PbSnZn2Te4 [#82] by hybrid DFT (HSE06) → electron effective mass m* 0.43 mₑ
Pb4Se3S [#8] by DFT-PBEsol (remark: doubtful) → electron effective mass m* 0.27 mₑ
Mg2AsP3 [#5] by HSEsol+SOC → electron effective mass m* 0.19 mₑ
LaGaTeSe [#26] by DFT (r2SCAN) → electron effective mass m* 0.48 mₑ
MgZnGeSe2S2 [C2] by DFT-PBEsol → electron effective mass m* 0.21 mₑ
K2LiP [#160] by DFT (LDA) → electron effective mass m* 0.19 mₑ
GaAl2B2N5 [#160] by DFT (LDA) → electron effective mass m* 0.41 mₑ
CdHg2Zn2S5 [#160] by DFT-PBEsol (remark: doubtful: the gap is so narrow that the bands may be inverted) → electron effective mass m* 0.06 mₑ
Sr5SSe4 [I4/mmm] by DFT (r2SCAN) (remark: doubtful) → electron effective mass m* 0.40 mₑ
LuScIn2N4 [#166] by DFT-PBEsol → electron effective mass m* 0.19 mₑ
Ga5AlN6 [#65] by mTASK → electron effective mass m* 0.24 mₑ
Li2SiTe3 [#9] by DFT (r2SCAN) → electron effective mass m* 1.01 mₑ
Cd6SeS3Te2 [C2] by r2SCAN+D4 → electron effective mass m* 0.11 mₑ
Zn2SiGePAs3 [#1] by mBJ (remark: doubtful) → electron effective mass m* 0.22 mₑ
InGaSb2O8 [#2] by r2SCAN+D3(BJ) → electron effective mass m* 0.25 mₑ
aluminium orthovanadate [#13] by DFT (r2SCAN) → electron effective mass m* 2.01 mₑ
SrZnO2 [P3121] by vdW-DF-cx → electron effective mass m* 0.35 mₑ
ScGaCO [#186] by DFT (r2SCAN) → electron effective mass m* 0.88 mₑ
MgZrIrTl [#216] by DFT (r2SCAN) → electron effective mass m* 1.06 mₑ
Sr2BrCl3 [#115] by DFT (r2SCAN) → electron effective mass m* 0.38 mₑ
BaMgTl2Cl6 [#148] by r2SCAN+rVV10+SOC (remark: doubtful) → electron effective mass m* 1.59 mₑ
HIrS2 [P3m1] by DFT-PBEsol → electron effective mass m* 0.43 mₑ
Mg3ZnS3Te [Pm] by hybrid DFT (HSE06) → electron effective mass m* 0.24 mₑ
K3Na3O2S [#8] by mTASK → electron effective mass m* 0.56 mₑ